Calculated properties

NaYTl$_{2}$ (Fm-3m) by DFT (r2SCAN) => density 8.21 g cm⁻³, E$_{hull}$ (compound itself excluded from the hull) 33 meV per atom, E$_{coh}$ 2.66 eV per atom, DOS at E$_{F}$ 0.26 per eV per atom
CaHgOCl$_{2}$ (C2/m) by r2SCAN+rVV10 => density 4.91 g cm⁻³, E$_{coh}$ 3.55 eV per atom
PtSnSe (P2$_{1}$3) by DFT (r2SCAN) => density 10.34 g cm⁻³, E$_{hull}$ (compound itself excluded from the hull) 7 meV per atom, E$_{coh}$ 4.46 eV per atom
MgBeSe$_{2}$ (I-42d) by DFT (r2SCAN) => density 3.72 g cm⁻³, E$_{hull}$ (compound itself excluded from the hull) 44 meV per atom, E$_{coh}$ 3.80 eV per atom
Ca$_{2}$AuIn (P4/mmm) by DFT-PBE => density 6.13 g cm⁻³, E$_{hull}$ (compound itself excluded from the hull) 17 meV per atom, E$_{coh}$ 2.92 eV per atom, DOS at E$_{F}$ 0.61 per eV per atom
Zr2PCl2 (P63/mmc) by r2SCAN+rVV10 => density 4.56 g cm⁻³, E$_{hull}$ (compound itself excluded from the hull) 99 meV per atom, E$_{coh}$ 5.38 eV per atom, DOS at E$_{F}$ 0.41 per eV per atom
CsLiTe (Pmma) by r2SCAN+rVV10 => density 3.67 g cm⁻³, E$_{coh}$ 2.70 eV per atom
HfTaNiP (P2$_{1}$/m) by DFT (r2SCAN) => density 12.35 g cm⁻³, E$_{coh}$ 6.48 eV per atom, DOS at E$_{F}$ 0.63 per eV per atom